Computed values

ordered K1.5Rb0.5GeAs2 (Cm) was studied in DFT (PBEsol), where its frequency of the lowest Γ-point optical mode (negative values denote imaginary frequencies) equals 56.31 cm^-1. Ba1 Mg1 O3 Pt1 (C2/m) was studied in hybrid DFT (HSE06), where its calculated Eg^dir equals 2.922 eV. Within AM05, C1 Y2 (P63/mmc) (remark: doubtful: it includes the strain energy of another functional's geometry) is found to have a structural energy difference relative to the R-3m form of 36.72 meV/atom. As1 In1 Sn1 (F-43m) was studied in PBEsol+D3(BJ) (remark: doubtful; without LO-TO splitting), where its highest optical phonon frequency at Γ equals 103 cm^-1. VNi (P21/m) (-1.6% uniaxial strain along [010]) was studied in HSE12s, where its density of states within about 0.2 eV of the Fermi energy equals 0.821 states/eV per atom, its ⟨vF⟩ equals 3.741 10⁵ m/s, its ΔE vs. the undeformed cell equals 2.348 meV/atom and its longitudinal stress in uniaxial tension (+) or compression (−) equals -4.290 GPa. Within WC, ordered Ti0.25Zr0.75 (Pm-3m) is found to have a volume of 21.0 A^3/atom. YMoN3 (Ama2) was studied in DFT (r2SCAN), where its ΔEf equals -1.09 eV/atom. Pt2 Sc3 (P-3m1) was studied in hybrid DFT (HSE06), where its density of states within about 0.2 eV of the Fermi energy equals 0.452 states/eV per atom, its arithmetic mean of the Voigt and Reuss shear moduli equals 47.30 GPa, its Young's modulus (Voigt–Reuss–Hill average) equals 125.0 GPa, its c11 equals 173.1 GPa, its c12 equals 83.55 GPa and its c13 equals 90.37 GPa. Within DFT (PBEsol), Br2 Li4 O1 (I4/mmm) is found to have a frequency of the lowest Γ-point optical mode (negative values denote imaginary frequencies) of 87.74 cm^-1. Within r2SCAN+rVV10, ordered In0.6Ga0.2Al0.2As0.4Sb0.6 (Cm) is found to have a volume of 29.4 A^3/atom. F1 Li2 O2 Sc1 (P-3m1) was studied in DSH, where its calculated Eg^dir equals 8.642 eV. Within DFT (LDA), Nb1 Pt2 S2 Se4 (P3m1) (remark: doubtful: it relaxed to a cell whose proportions differ from the given one's by over 8%) is found to have a ΔEf of -0.59 eV/atom. Within SevenNet-l3i5 (machine-learned potential), In1 Sb1 Sn1 (P3m1) (on the lattice of AuSnSb) is found to have a frequency of the lowest Γ-point optical mode (negative values denote imaginary frequencies) of 91.94 cm^-1. Within DFT (r2SCAN), Ga1 Si1 Ti1 (Cmcm) (+1.2% biaxial strain in the (001) plane) (remark: without LO-TO splitting) is found to have a highest optical phonon frequency at Γ of 401 cm^-1. CoRh2Ni (I-4m2) was studied in DFT (r2SCAN), where its density of states within about 0.2 eV of the Fermi energy equals 0.895 states/eV per atom, its ⟨vF⟩ equals 2.834 10⁵ m/s, its degree of spin polarisation around EF equals -49.06 % and its largest atomic spin magnetic moment equals 2.263 μ_B. Within DFT (r2SCAN), ordered MgHf0.5Zr0.5Pt2 (P4/mmm) is found to have a density of states within about 0.2 eV of the Fermi energy of 0.464 states/eV per atom. ordered In0.5Ga0.5P0.75Sb0.25 (R3m) was studied in DFT (r2SCAN), where its ΔEf equals -0.33 eV/atom. Within DFT (r2SCAN), ordered AlTa0.5Nb0.5Se4 (Immm) is found to have a volume of 23.3 A^3/atom. O2 Sb1 Y2 (I4/mmm) was studied in SevenNet-l3i5 (machine-learned potential), where its arithmetic mean of the Voigt and Reuss shear moduli equals 24.64 GPa, its Young's modulus (Voigt–Reuss–Hill average) equals 66.66 GPa, its c11 equals 129.5 GPa, its c12 equals 89.12 GPa, its c13 equals 36.06 GPa and its c33 equals 113.5 GPa. Within rev-vdW-DF2, SrRhGe3 (I4mm) (at 10 GPa) is found to have a density of states within about 0.2 eV of the Fermi energy of 0.321 states/eV per atom. Within DFT (r2SCAN), Au1 La1 Ni1 Zn1 (R3m) is found to have a ΔEf of -0.50 eV/atom. Cs1 H6 Ir1 K1 Rb1 (F-43m) was studied in r2SCAN+D3(BJ)-ATM, where its total (electronic + ionic) dielectric constant equals 8.2. F2 H1 Na3 (Immm) was studied in DFT (PBEsol) (remark: doubtful), where its directionally averaged hole effective mass (harmonic mean) equals 3.358 m₀. Ba1 I1 K1 O6 Sr1 (R3) was studied in DFT (LDA) (remark: doubtful: it includes the strain energy of another functional's geometry), where its ΔEf equals -2.09 eV/atom. Ba2 Cu1 Zn1 (R3m) was studied in PET-OMat-S (machine-learned potential), where its arithmetic mean of the Voigt and Reuss shear moduli equals 4.64 GPa, its Young's modulus (Voigt–Reuss–Hill average) equals 11.77 GPa, its c11 equals 35.76 GPa, its c12 equals 16.02 GPa, its c13 equals 0.91 GPa and its c33 equals 5.02 GPa. Within vdW-DF2, Ga2 Hf1 La1 Pd2 (P-3m1) is found to have a volume of 21.9 A^3/atom. SnTaGe2 (P3m1) was studied in mTASK, where its density of states within about 0.4 eV of the Fermi energy equals 0.369 states/eV per atom. As1 Cu1 Sn1 Te1 (R3m) was studied in hybrid DFT (HSE06), where its density of states within about 0.2 eV of the Fermi energy equals 0.092 states/eV per atom. ordered CaAs0.25P2.75 (P1) (-1% biaxial strain in the (100) plane) was studied in GW (G0W0@PBE), where its calculated Eg^dir equals 1.970 eV. Al1 Cu1 Nb1 (P4/nmm) was studied in MACE-MPA-0 (machine-learned potential) (remark: without LO-TO splitting), where its highest optical phonon frequency at Γ equals 293 cm^-1. Within hybrid DFT (HSE06), As1 Ge1 Hg1 P1 (I212121) (on the lattice of CdGePAs) is found to have a calculated Eg^dir of 0.200 eV. Within MACE-MPA-0 (machine-learned potential), As1 Ba1 Fe1 O6 (P312) (remark: not the ground state; without LO-TO splitting) is found to have a highest optical phonon frequency at Γ of 597 cm^-1.